Relaxed structures from a DFT study of interstitial H near the interface of amorphous Al2O3 on monolayer WSe2

They can include metastable forms and reference structures, such as a clean host or a free molecule. Learned potentials proposed many of the starting structures, and made any amorphous part.

A periodic cell (Al64H9O100Se32W16, charge -1), relaxed in r2SCAN+rVV10:
221
Lattice="13.1978 0 0 0 11.4296 0 0 0 19.3007" pbc="T T T"
H 5.487 1.696 0.275
Se 4.269 1.03 1.364
Se 7.498 0.992 1.512
Se 2.503 3.827 1.541
Se 5.838 3.835 1.517
Se 4.178 6.674 1.515
Se 7.492 6.676 1.527
Se 5.817 9.543 1.494
Se 2.512 9.585 1.546
Se 9.141 9.56 1.536
Se 0.915 0.951 1.609
Se 10.786 0.983 1.592
Se 9.131 3.853 1.588
Se 12.414 3.865 1.634
Se 0.866 6.698 1.574
Se 10.781 6.713 1.599
Se 12.423 9.567 1.58
W 5.802 0.056 3.135
W 9.119 0.023 3.225
W 4.186 2.844 3.155
W 7.47 2.881 3.204
W 2.546 5.731 3.205
W 5.831 5.742 3.202
W 9.12 5.752 3.242
W 0.88 8.604 3.231
W 4.163 8.586 3.169
W 7.471 8.594 3.17
W 10.77 8.611 3.242
W 2.541 0.017 3.284
W 12.427 0.028 3.264
W 0.886 2.87 3.253
W 10.76 2.885 3.264
W 12.42 5.761 3.27
Se 5.804 9.561 4.806
Se 0.885 0.975 4.924
Se 4.209 0.984 4.872
Se 7.436 0.966 4.857
Se 10.743 0.967 4.918
Se 2.559 3.825 4.878
Se 5.803 3.823 4.856
Se 9.091 3.835 4.91
Se 12.429 3.836 4.926
Se 0.909 6.687 4.881
Se 4.19 6.693 4.855
Se 7.453 6.716 4.874
Se 10.759 6.714 4.924
Se 2.558 9.513 4.884
Se 9.079 9.537 4.861
Se 12.428 9.549 4.912
H 1.349 7.424 7.036
H 1.718 10.942 7.037
H 9.497 6.196 7.414
O 12.329 0.558 7.698
H 7.417 8.503 7.706
O 6.93 9.339 7.808
O 9.673 10.264 7.782
O 1.456 10.473 7.838
O 1.359 2.259 7.943
O 9.407 5.405 7.95
O 1.275 7.556 8.001
Al 10.601 0.4 8.054
O 6.814 6.093 8.148
O 4.174 7.473 8.134
O 9.066 1.117 8.248
O 6.587 0.452 8.346
O 7.012 3.363 8.336
O 4.235 1.9 8.422
O 11.581 3.175 8.365
O 11.991 5.951 8.377
O 12.089 8.933 8.368
Al 7.997 10.869 8.377
Al 12.93 2.149 8.463
Al 5.285 8.898 8.5
O 4.335 4.701 8.553
O 4.195 10.27 8.631
Al 12.973 10.523 8.588
Al 5.319 3.265 8.712
Al 12.818 7.349 8.74
Al 10.858 4.694 8.843
Al 7.889 4.93 8.822
Al 5.312 6.269 8.903
Al 5.017 0.386 9.004
Al 2.562 1.983 9.093
Al 8.189 2.298 9.124
Al 2.678 7.286 9.051
Al 10.524 9.426 9.068
Al 2.413 10.243 9.38
O 9.249 3.672 9.551
O 11.313 11.005 9.659
O 5.896 7.981 9.84
O 2.262 5.81 9.894
O 9.703 8.181 9.893
O 2.651 0.445 10.031
O 0.681 10.054 10.042
O 8.296 10.452 10.122
O 13.103 1.7 10.242
Al 3.554 4.572 10.221
O 2.832 8.629 10.225
O 2.425 3.145 10.46
O 5.225 3.347 10.549
O 0.063 7.388 10.491
O 7.674 1.712 10.678
O 7.534 4.988 10.679
O 10.572 5.464 10.672
O 4.867 5.886 10.668
O 5.045 0.587 10.75
Al 0.947 5.934 11.139
Al 8.449 8.923 11.127
Al 11.894 0.678 11.15
Al 9.16 4.389 11.257
O 13.194 4.412 11.273
Al 10.62 7.215 11.293
Al 13.12 9.17 11.389
Al 8.486 0.244 11.471
Al 0.846 2.751 11.513
Al 5.682 7.608 11.513
Al 6.079 1.774 11.581
Al 5.966 4.703 11.612
Al 3.461 0.562 11.677
O 10.176 0.876 11.67
O 11.394 8.814 11.719
O 9.006 7.417 11.989
Al 2.926 8.621 12.016
O 6.822 8.886 12.042
O 10.373 3.424 12.171
Al 11.656 4.679 12.18
O 12.573 10.79 12.253
O 3.542 10.309 12.416
O 1.942 6.167 12.517
O 9.002 10.044 12.502
O 6.99 0.391 12.592
O 1.809 0.959 12.559
O 1.245 8.822 12.565
O 12.489 1.801 12.661
O 6.543 3.249 12.679
O 6.376 6.311 12.666
O 11.601 6.432 12.666
O 4.313 7.744 12.651
O 4.253 1.839 12.819
O 4.447 4.724 13.038
O 1.726 3.414 13.078
O 8.684 5.065 13.144
Al 10.761 9.956 13.082
Al 10.524 1.872 13.231
Al 8.038 6.702 13.18
Al 0.253 0.458 13.489
Al 7.296 9.616 13.622
Al 2.569 5.06 13.733
O 8.666 2.155 13.792
O 12.155 4.247 13.837
Al 4.934 6.423 13.825
Al 2.678 1.917 13.906
Al 5.144 3.172 13.947
Al 7.912 3.735 13.955
O 10.745 0.031 14.065
Al 3.885 10.333 14.149
Al 7.441 0.963 14.186
Al 11.744 7.023 14.3
Al 1.117 8.924 14.305
Al 0.416 3.508 14.385
O 7.825 7.991 14.369
O 10.908 8.644 14.387
O 5.516 9.915 14.639
O 0.43 10.503 14.72
O 3.499 6.151 14.85
O 7.867 10.823 14.814
O 3.265 0.412 14.876
O 0.885 1.823 14.871
O 6.485 4.286 14.882
O 2.817 9.056 14.861
O 6.08 1.777 14.986
O 10.919 2.278 14.985
O 3.594 3.171 14.959
O 0.148 7.598 14.96
O 1.342 4.864 15.057
Al 11.144 4.017 15.328
O 11.027 5.901 15.481
O 5.772 6.925 15.476
Al 10.582 0.612 15.748
O 9.312 4.133 15.881
Al 7.495 7.599 16.108
Al 10.502 8.907 16.133
O 12.725 3.571 16.254
O 8.891 1.161 16.406
Al 4.327 6.39 16.364
Al 5.707 10.106 16.422
O 12.191 0.49 16.545
O 9.348 7.666 16.536
Al 6.552 4.66 16.591
O 9.871 10.44 16.559
Al 0.136 10.538 16.552
Al 8.178 10.869 16.567
Al 3.15 0.473 16.65
Al 0.24 1.823 16.681
Al 3.544 3.436 16.724
Al 0.81 4.769 16.729
Al 9.58 5.894 16.669
Al 2.966 8.92 16.683
Al 6.014 1.726 16.785
Al 0.124 7.767 16.788
O 7.122 9.174 16.844
O 7.701 5.942 16.893
O 12.09 9.031 16.896
Al 8.902 2.783 17.009
O 4.772 4.751 17.008
O 1.28 9.13 17.016
O 4.008 10.343 16.976
O 6.538 0.103 17.104
O 1.449 0.448 17.084
O 4.244 1.829 17.154
O 7.105 3.078 17.276
O 1.936 3.551 17.342
O 3.663 7.555 17.382
O 0.305 6.225 17.482
O 10.407 5.414 18.142
O 10.21 2.813 18.164
H 11.301 5.762 18.244
O 12.744 2.108 18.41
H 11.746 2.302 18.353
H 10.389 3.77 18.361
H 13.128 2.792 18.979

A periodic cell (Al64H9O100Se32W16, charge -1), relaxed in r2SCAN+rVV10:
221
Lattice="13.1978 0 0 0 11.4296 0 0 0 19.3007" pbc="T T T"
H 4.372 10.166 0.355
Se 5.525 9.492 1.354
Se 3.975 0.868 1.546
Se 4 6.534 1.546
Se 2.313 9.429 1.537
Se 0.686 0.848 1.613
Se 7.312 0.861 1.574
Se 10.584 0.859 1.632
Se 2.332 3.706 1.582
Se 5.645 3.708 1.588
Se 8.934 3.728 1.636
Se 0.667 6.57 1.605
Se 7.304 6.591 1.597
Se 8.912 9.406 1.602
Se 12.218 9.439 1.597
Se 12.22 3.751 1.666
Se 10.586 6.59 1.66
W 4.019 8.489 3.15
W 2.348 5.613 3.237
W 5.659 5.618 3.246
W 2.354 11.325 3.223
W 5.622 11.289 3.174
W 0.703 2.765 3.279
W 3.984 2.762 3.254
W 7.281 2.755 3.268
W 10.579 2.766 3.303
W 8.931 5.62 3.301
W 12.238 5.634 3.314
W 0.681 8.483 3.253
W 7.288 8.461 3.308
W 10.589 8.495 3.292
W 8.928 11.303 3.268
W 12.245 11.328 3.283
Se 0.726 0.847 4.915
Se 4.012 0.831 4.887
Se 7.255 0.825 4.903
Se 10.569 0.839 4.944
Se 2.358 3.724 4.932
Se 5.627 3.713 4.924
Se 0.726 6.579 4.92
Se 4.001 6.586 4.873
Se 2.391 9.402 4.861
Se 5.601 9.422 4.876
Se 8.921 9.411 4.938
Se 12.257 9.433 4.949
Se 8.916 3.7 4.961
Se 12.25 3.71 4.966
Se 7.275 6.563 4.952
Se 10.583 6.591 4.964
H 1.404 7.499 7.023
H 1.767 11 7.032
H 9.55 6.229 7.398
O 12.375 0.604 7.68
H 7.469 8.554 7.686
O 6.979 9.388 7.792
O 9.72 10.296 7.766
O 1.505 10.522 7.827
O 1.408 2.287 7.923
O 9.459 5.445 7.944
Al 10.645 0.434 8.005
O 1.328 7.606 7.988
O 4.223 7.515 8.115
O 9.115 1.155 8.23
O 6.87 6.14 8.154
O 6.639 0.498 8.345
O 7.068 3.408 8.322
O 4.287 1.945 8.404
O 11.641 3.226 8.359
O 12.044 5.999 8.362
O 12.142 8.979 8.359
Al 8.047 10.911 8.364
Al 12.98 2.189 8.451
O 4.388 4.746 8.537
Al 5.331 8.944 8.472
O 4.242 10.315 8.617
Al 13.021 10.572 8.58
Al 5.373 3.309 8.692
Al 12.87 7.396 8.725
Al 10.914 4.741 8.833
Al 7.944 4.972 8.816
Al 5.361 6.316 8.892
Al 5.065 0.429 8.991
Al 2.731 7.333 9.038
Al 2.613 2.025 9.075
Al 8.245 2.34 9.106
Al 10.576 9.472 9.057
Al 2.464 10.289 9.367
O 9.306 3.711 9.541
O 11.366 11.049 9.64
O 5.934 8.034 9.823
O 2.316 5.855 9.879
O 9.764 8.222 9.884
O 2.705 0.49 10.018
O 0.734 10.101 10.031
O 8.359 10.491 10.107
O 13.159 1.741 10.228
Al 3.607 4.615 10.203
O 2.884 8.675 10.212
O 2.478 3.189 10.441
O 5.283 3.39 10.53
O 0.119 7.431 10.477
O 5.098 0.633 10.737
O 7.735 1.756 10.661
O 7.595 5.029 10.671
O 10.632 5.506 10.661
O 4.921 5.928 10.655
Al 11.948 0.72 11.131
Al 1.003 5.979 11.126
Al 8.513 8.963 11.116
Al 9.222 4.429 11.243
O 0.055 4.455 11.262
Al 10.682 7.257 11.282
Al 8.549 0.285 11.449
Al 13.177 9.213 11.376
Al 0.903 2.793 11.501
Al 5.74 7.655 11.496
Al 6.139 1.817 11.556
Al 6.023 4.749 11.592
Al 3.515 0.609 11.664
O 10.235 0.921 11.658
O 11.453 8.856 11.711
O 9.068 7.456 11.979
Al 2.985 8.67 12.002
O 6.886 8.925 12.027
O 10.433 3.468 12.161
Al 11.717 4.722 12.171
O 12.628 10.834 12.241
O 3.6 10.357 12.406
O 1.864 1.005 12.546
O 2 6.215 12.502
O 9.064 10.087 12.489
O 7.053 0.429 12.566
O 12.547 1.846 12.647
O 4.372 7.79 12.635
O 1.304 8.869 12.551
O 6.598 3.292 12.657
O 6.434 6.355 12.651
O 11.662 6.475 12.656
O 4.304 1.889 12.803
O 4.504 4.769 13.027
O 1.788 3.46 13.066
O 8.742 5.105 13.139
Al 10.823 10 13.072
Al 10.591 1.917 13.219
Al 8.097 6.742 13.168
Al 0.309 0.503 13.474
Al 7.36 9.655 13.608
Al 2.628 5.111 13.718
O 8.729 2.199 13.777
O 12.215 4.291 13.829
Al 4.994 6.472 13.81
Al 2.733 1.962 13.896
Al 5.195 3.215 13.921
Al 7.957 3.77 13.921
O 10.809 0.077 14.055
Al 3.947 10.381 14.139
Al 7.511 0.999 14.153
Al 11.806 7.068 14.289
Al 1.179 8.972 14.291
Al 0.478 3.555 14.374
O 7.891 8.034 14.357
O 10.971 8.689 14.378
O 5.584 9.96 14.614
O 0.493 10.551 14.707
O 3.562 6.197 14.838
O 2.88 9.099 14.843
O 7.933 10.867 14.798
O 3.331 0.464 14.866
O 6.141 1.81 14.937
O 0.946 1.87 14.858
O 6.546 4.315 14.872
O 0.212 7.644 14.946
O 10.983 2.323 14.976
O 3.661 3.207 14.955
O 1.407 4.91 15.044
Al 11.208 4.063 15.324
O 11.093 5.947 15.473
O 5.839 6.967 15.459
Al 10.649 0.658 15.738
O 9.393 4.174 15.905
Al 7.564 7.642 16.096
Al 10.569 8.95 16.124
O 12.794 3.618 16.244
O 8.958 1.207 16.402
Al 4.394 6.437 16.351
Al 5.776 10.151 16.397
O 12.258 0.537 16.539
O 9.415 7.709 16.531
O 9.937 10.484 16.545
Al 0.203 10.586 16.54
Al 3.223 0.524 16.644
Al 6.62 4.702 16.577
Al 8.245 10.914 16.553
Al 6.087 1.768 16.714
Al 0.305 1.871 16.669
Al 3.619 3.483 16.717
Al 0.883 4.816 16.717
Al 9.65 5.936 16.668
Al 3.034 8.967 16.668
Al 0.193 7.814 16.774
O 7.189 9.222 16.826
O 7.767 5.983 16.878
O 12.158 9.077 16.884
O 4.078 10.39 16.931
Al 8.97 2.824 17.02
O 4.842 4.799 16.997
O 1.348 9.18 17
O 6.601 0.154 17.084
O 1.52 0.502 17.075
O 4.336 1.878 17.161
O 7.158 3.109 17.267
O 2.012 3.601 17.332
O 3.739 7.607 17.367
O 0.389 6.276 17.469
O 10.472 5.449 18.141
O 10.261 2.847 18.196
H 11.349 5.823 18.284
O 12.81 2.168 18.399
H 11.809 2.355 18.354
H 10.441 3.804 18.391
H -0.001 2.85 18.967

A periodic cell (Al64H9O100Se32W16, charge -1), relaxed in r2SCAN+rVV10:
221
Lattice="13.1978 0 0 0 11.4296 0 0 0 19.3007" pbc="T T T"
Se 0.769 0.869 1.631
Se 4.053 0.875 1.587
Se 7.399 0.872 1.611
Se 10.66 0.887 1.639
Se 2.404 3.726 1.596
Se 5.718 3.741 1.608
Se 9.007 3.746 1.64
Se 0.748 6.588 1.615
Se 4.069 6.566 1.57
Se 7.373 6.575 1.592
Se 10.661 6.611 1.649
Se 2.402 9.452 1.576
Se 5.715 9.451 1.561
Se 9.023 9.456 1.601
Se 12.302 9.462 1.613
Se 12.291 3.769 1.672
W 4.061 8.48 3.22
W 7.355 8.49 3.24
W 5.715 11.358 3.241
W 0.771 2.788 3.292
W 4.061 2.78 3.261
W 7.358 2.777 3.281
W 10.649 2.79 3.312
W 2.425 5.631 3.256
W 5.714 5.642 3.27
W 9.008 5.649 3.299
W 12.303 5.659 3.315
W 0.765 8.504 3.263
W 10.661 8.508 3.292
W 2.425 11.346 3.269
W 9.011 11.345 3.296
W 12.316 11.356 3.295
Se 0.783 0.877 4.937
Se 4.076 0.873 4.928
Se 7.345 0.866 4.945
Se 2.426 3.738 4.946
Se 5.702 3.735 4.941
Se 0.788 6.596 4.926
Se 4.064 6.594 4.915
Se 7.348 6.61 4.938
Se 2.442 9.425 4.908
Se 5.69 9.442 4.886
Se 8.978 9.425 4.927
Se 10.65 0.873 4.961
Se 8.99 3.737 4.97
Se 12.316 3.739 4.975
Se 10.652 6.613 4.973
Se 12.323 9.453 4.952
H 1.376 7.533 7.033
H 1.685 11.151 7.112
H 9.512 6.263 7.459
O 12.324 0.593 7.679
H 7.437 8.489 7.784
O 6.956 9.336 7.808
O 9.685 10.289 7.774
O 1.452 10.53 7.813
O 1.37 2.244 7.897
O 9.42 5.44 7.945
O 1.296 7.621 7.997
Al 10.603 0.424 8.058
O 6.831 6.125 8.132
O 4.192 7.498 8.111
O 9.069 1.149 8.237
O 6.582 0.44 8.29
O 11.613 3.231 8.34
O 7.035 3.388 8.324
O 12.002 6.002 8.342
O 4.252 1.928 8.385
Al 12.941 2.179 8.445
O 12.1 8.971 8.36
Al 8.006 10.887 8.377
O 4.356 4.729 8.518
Al 5.296 8.925 8.49
O 4.196 10.291 8.594
Al 12.976 10.566 8.591
Al 5.338 3.292 8.7
Al 12.836 7.39 8.734
Al 10.88 4.74 8.84
Al 7.902 4.962 8.82
Al 5.329 6.297 8.896
Al 5.023 0.407 8.972
Al 2.702 7.312 9.042
Al 2.577 2.01 9.062
Al 8.219 2.338 9.13
Al 10.535 9.456 9.071
Al 2.422 10.265 9.358
O 9.275 3.706 9.547
O 11.327 11.04 9.647
O 5.902 8.007 9.829
O 2.272 5.828 9.856
O 9.709 8.202 9.874
O 2.667 0.471 9.993
O 0.698 10.075 10.026
O 8.327 10.485 10.114
O 13.117 1.722 10.209
Al 3.572 4.593 10.195
O 2.853 8.655 10.207
O 2.429 3.172 10.416
O 5.218 3.38 10.522
O 0.09 7.411 10.477
O 4.87 5.912 10.645
O 5.062 0.602 10.713
O 7.671 1.728 10.656
O 7.544 5.018 10.658
O 10.597 5.502 10.652
Al 11.908 0.721 11.144
Al 0.977 5.956 11.125
Al 8.478 8.957 11.127
O 0.018 4.439 11.249
Al 9.177 4.436 11.256
Al 10.643 7.246 11.281
Al 13.143 9.197 11.377
Al 8.5 0.28 11.474
Al 0.863 2.767 11.497
Al 5.715 7.659 11.511
Al 3.475 0.585 11.642
Al 6.074 1.786 11.58
Al 5.962 4.734 11.601
O 10.191 0.918 11.654
O 11.412 8.851 11.681
O 9.034 7.446 11.982
Al 2.95 8.634 12.001
O 6.853 8.937 12.023
O 10.399 3.46 12.151
Al 11.684 4.709 12.165
O 12.59 10.82 12.235
O 3.555 10.334 12.378
O 1.82 0.999 12.514
O 1.997 6.191 12.485
O 1.268 8.847 12.545
O 9.037 10.084 12.492
O 7.008 0.416 12.586
O 12.518 1.839 12.623
O 6.563 3.282 12.629
O 6.407 6.355 12.637
O 11.635 6.468 12.646
O 4.345 7.777 12.641
O 4.272 1.861 12.762
O 1.753 3.446 13.044
O 4.489 4.752 13.016
O 8.707 5.085 13.111
Al 10.798 10 13.064
Al 10.53 1.913 13.225
Al 8.065 6.731 13.176
Al 0.273 0.5 13.469
Al 7.326 9.685 13.606
Al 2.628 5.08 13.712
O 8.689 2.179 13.786
O 12.187 4.285 13.818
Al 4.981 6.45 13.819
Al 2.711 1.955 13.858
Al 7.894 3.742 13.88
O 10.795 0.077 14.045
Al 5.197 3.172 13.973
Al 3.923 10.376 14.106
Al 7.397 1.031 14.203
Al 11.796 7.063 14.279
O 7.862 8.042 14.343
Al 1.161 8.968 14.285
Al 0.454 3.553 14.359
O 10.964 8.685 14.358
O 5.561 9.977 14.582
O 0.466 10.543 14.695
O 3.275 0.447 14.82
O 0.898 1.859 14.837
O 6.537 4.395 14.824
O 3.547 6.169 14.841
O 2.864 9.091 14.825
O 7.902 10.894 14.803
O 6.086 1.885 14.94
O 3.592 3.222 14.914
O 0.199 7.639 14.938
O 10.967 2.321 14.968
O 1.369 4.918 15.016
Al 11.193 4.065 15.319
O 11.096 5.959 15.476
O 5.802 6.999 15.455
Al 10.624 0.65 15.733
O 9.422 4.194 15.926
Al 7.53 7.654 16.083
Al 10.55 8.943 16.103
O 12.782 3.615 16.24
Al 4.381 6.422 16.354
Al 5.769 10.205 16.358
O 12.225 0.519 16.538
O 9.001 1.207 16.46
Al 6.628 4.681 16.542
O 9.392 7.715 16.514
O 9.915 10.469 16.523
Al 0.183 10.577 16.525
Al 8.232 10.944 16.548
Al 3.187 0.522 16.593
Al 0.255 1.851 16.639
Al 3.027 8.957 16.644
Al 3.596 3.48 16.68
Al 0.866 4.833 16.695
Al 9.633 5.946 16.663
Al 0.174 7.812 16.76
O 7.151 9.23 16.81
O 7.746 5.995 16.859
O 12.14 9.074 16.875
O 4.059 10.392 16.922
O 1.484 0.493 17.049
Al 8.988 2.839 17.02
O 4.846 4.778 16.977
O 1.336 9.173 16.986
O 6.604 0.167 17.074
O 4.215 1.871 17.152
O 7.22 3.165 17.277
O 2.017 3.68 17.346
O 3.689 7.582 17.367
Al 6.027 1.78 17.451
O 0.341 6.276 17.47
O 10.284 2.894 18.213
O 10.47 5.516 18.158
H 11.381 5.834 18.197
H 11.802 2.395 18.348
O 12.803 2.168 18.393
H 10.45 3.858 18.384
H 0.032 2.879 18.891
H 5.915 1.818 19.047

A periodic cell (Al64H9O100Se32W16, charge +1), relaxed in r2SCAN+rVV10:
221
Lattice="13.1978 0 0 0 11.4296 0 0 0 19.3007" pbc="T T T"
H 7.079 0.78 0.231
Se 3.794 6.528 1.54
Se 5.448 9.387 1.527
Se 8.78 9.391 1.546
Se 0.524 0.823 1.6
Se 3.781 0.841 1.553
Se 10.442 0.856 1.58
Se 2.147 3.686 1.58
Se 5.441 3.707 1.558
Se 8.775 3.73 1.586
Se 12.047 3.725 1.645
Se 0.492 6.542 1.579
Se 7.117 6.545 1.563
Se 10.415 6.572 1.61
Se 2.147 9.4 1.557
Se 12.059 9.414 1.576
Se 7.112 0.839 1.719
W 3.811 2.736 3.241
W 7.108 2.824 3.244
W 2.158 5.595 3.235
W 5.446 5.601 3.225
W 0.506 8.446 3.235
W 3.814 8.43 3.2
W 7.105 8.466 3.21
W 2.17 11.307 3.24
W 5.391 11.272 3.222
W 8.824 11.273 3.236
W 0.517 2.736 3.267
W 10.393 2.749 3.271
W 8.765 5.612 3.261
W 12.055 5.62 3.283
W 10.407 8.468 3.253
W 12.073 11.316 3.255
Se 7.102 0.834 4.84
Se 0.532 0.828 4.911
Se 3.808 0.832 4.919
Se 10.418 0.832 4.924
Se 2.169 3.698 4.922
Se 5.448 3.712 4.918
Se 8.749 3.714 4.944
Se 12.059 3.698 4.942
Se 0.521 6.549 4.921
Se 3.806 6.546 4.892
Se 7.092 6.571 4.895
Se 10.404 6.579 4.936
Se 2.18 9.377 4.875
Se 5.439 9.386 4.882
Se 8.741 9.393 4.901
Se 12.069 9.411 4.916
H 1.474 8.22 7.173
H 1.739 11.254 7.189
H 9.585 6.293 7.478
O 12.363 0.609 7.674
H 7.473 8.484 7.768
O 7.001 9.337 7.778
O 9.74 10.285 7.753
O 1.513 10.547 7.81
O 1.439 2.189 7.886
O 9.494 5.453 7.934
O 1.377 7.682 7.972
Al 10.653 0.417 8.071
O 6.906 6.144 8.128
O 4.265 7.518 8.096
O 9.123 1.151 8.214
O 6.636 0.435 8.273
O 11.704 3.267 8.331
O 7.105 3.403 8.307
O 12.07 6.035 8.318
O 12.179 8.995 8.325
O 4.319 1.942 8.384
Al 13.006 2.187 8.444
Al 8.058 10.882 8.362
O 4.43 4.742 8.514
Al 5.354 8.946 8.492
O 4.247 10.308 8.597
Al 13.031 10.592 8.603
Al 5.41 3.303 8.7
Al 12.914 7.416 8.709
Al 10.962 4.768 8.83
Al 7.977 4.977 8.811
Al 5.401 6.317 8.887
Al 5.084 0.418 8.973
Al 2.772 7.347 9.023
Al 10.604 9.447 9.038
Al 2.646 2.018 9.065
Al 8.296 2.356 9.107
Al 2.48 10.287 9.379
O 9.353 3.717 9.532
O 11.383 11.036 9.644
O 2.317 5.862 9.818
O 5.965 8.021 9.826
O 9.793 8.206 9.87
O 2.733 0.49 10.013
O 0.756 10.093 10.032
O 8.388 10.481 10.098
O 13.184 1.734 10.212
Al 3.617 4.63 10.168
O 2.925 8.675 10.213
O 2.493 3.201 10.403
O 5.315 3.379 10.522
O 0.136 7.43 10.464
O 7.754 1.74 10.633
O 10.678 5.512 10.647
O 4.931 5.919 10.641
O 5.129 0.62 10.717
O 7.623 5.027 10.655
Al 11.98 0.727 11.147
Al 1.033 5.982 11.103
Al 8.554 8.96 11.118
Al 9.261 4.444 11.237
O 0.091 4.456 11.252
Al 10.726 7.257 11.279
Al 8.579 0.283 11.439
Al 0.009 9.208 11.383
Al 6.162 1.813 11.539
Al 0.934 2.794 11.493
Al 5.779 7.667 11.506
Al 6.043 4.749 11.581
Al 3.551 0.597 11.659
O 10.263 0.928 11.651
O 11.48 8.862 11.7
O 9.111 7.457 11.977
Al 3.018 8.649 12.005
O 6.928 8.93 12.028
O 10.468 3.474 12.155
Al 11.756 4.723 12.168
O 12.659 10.834 12.244
O 3.633 10.348 12.4
O 1.902 1.004 12.538
O 2.068 6.218 12.456
O 9.099 10.092 12.488
O 7.085 0.431 12.551
O 12.587 1.849 12.635
O 6.631 3.288 12.641
O 6.474 6.356 12.638
O 4.416 7.792 12.645
O 1.336 8.863 12.552
O 11.708 6.477 12.651
O 4.345 1.884 12.789
O 4.549 4.77 13.027
O 1.834 3.463 13.05
O 8.779 5.107 13.123
Al 10.861 10.007 13.069
Al 10.62 1.925 13.221
Al 8.136 6.746 13.165
Al 0.35 0.506 13.47
Al 7.41 9.657 13.607
Al 2.676 5.123 13.697
O 8.764 2.203 13.785
O 12.257 4.29 13.822
Al 5.043 6.471 13.812
Al 2.776 1.962 13.884
Al 5.229 3.214 13.91
Al 7.978 3.768 13.879
O 10.842 0.087 14.051
Al 7.54 1.002 14.132
Al 3.989 10.381 14.129
Al 11.856 7.075 14.283
Al 1.22 8.983 14.291
Al 0.528 3.564 14.359
O 7.935 8.038 14.359
O 11.02 8.696 14.373
O 5.619 9.968 14.633
O 0.533 10.56 14.711
O 0.981 1.875 14.848
O 3.606 6.204 14.836
O 7.963 10.882 14.8
O 3.372 0.464 14.862
O 6.174 1.804 14.926
O 6.595 4.309 14.864
O 0.26 7.652 14.949
O 2.92 9.111 14.85
O 11.026 2.329 14.981
O 3.702 3.202 14.951
O 1.452 4.924 15.022
Al 11.259 4.073 15.319
O 11.153 5.96 15.476
O 5.895 6.956 15.463
Al 10.689 0.661 15.736
O 9.468 4.193 15.935
Al 7.614 7.649 16.101
Al 10.617 8.953 16.117
O 12.851 3.628 16.242
Al 4.441 6.446 16.35
O 9.013 1.212 16.433
Al 5.813 10.165 16.409
O 9.461 7.718 16.537
O 9.979 10.485 16.54
Al 0.243 10.588 16.54
Al 8.292 10.921 16.543
Al 3.26 0.539 16.633
O 12.29 0.537 16.553
Al 0.326 1.869 16.64
Al 6.672 4.718 16.563
Al 6.127 1.783 16.691
Al 3.67 3.502 16.708
Al 0.94 4.839 16.698
Al 9.713 5.946 16.675
Al 3.078 8.979 16.666
Al 0.236 7.822 16.77
O 7.231 9.236 16.836
O 7.823 5.989 16.898
O 12.202 9.085 16.89
Al 9.022 2.839 17.018
O 4.897 4.809 16.999
O 1.393 9.188 17.016
O 4.117 10.408 16.976
O 6.649 0.174 17.126
O 1.557 0.524 17.078
O 4.38 1.889 17.165
O 7.201 3.115 17.268
O 2.083 3.667 17.356
O 3.798 7.624 17.372
O 0.422 6.283 17.475
O 10.575 5.491 18.151
H 11.492 5.796 18.173
O 10.268 2.884 18.252
O 12.862 2.213 18.396
H 11.865 2.409 18.354
H 10.469 3.848 18.397
H 0.079 2.95 18.866
